Computed values

At the DFT-PBEsol level, the band of the bend of GeH bonded to Ge and two Si (2 modes per cell) at the reacting site after the step SbH3(g) → SbH2* + H* (at the two atoms of one dimer (bare Ge and bare Ge)) on (001) face of silicon (2×1 structure, rest of the surface covered with H) (2.4 nm² cell) (remark: the product may have lower forms) shows a harmonic band position averaged over modes with intensities as weights of 540 cm^-1.